Calculations on Bi2Mn2O7 in No. 12 with PBE+U yield a formation energy of -1.48 eV atom⁻¹.